* gaseous GaH3(PH3), name: trihydrido(phosphine)gallium: G0W0@ωB97X-D3(BJ)//ωB97X-D3(BJ) EB of occupied level 1 (numbered from the HOMO, degenerate levels grouped) 10.4 eV
* Zn2SnO4 (P4122) with F on 1.56% of the O sites (7.7×10²⁰ cm⁻³), periodic array of neutral dopants, site beside 3 Zn and 1 Sn, at the undoped r2SCAN lattice, site symmetry 1, no spin-orbit coupling: LAK on r²SCAN geometries (remark: the same calculation in HSE06 missed its lab check; another form is close in energy, and other methods may prefer it) calculated Eg(charged) − Eg(neutral) for the undoped host with as many extra electrons in jellium -0.004 eV, optical band gap widening (undoped host, same electron concentration, jellium background) 0.940 eV, optical effective mass m*_opt of the dopant-free host with as many extra electrons and a uniform neutralizing background 0.399 m0, unscreened plasma energy ħω_p of the undoped host at the same electron density in jellium 1.63 eV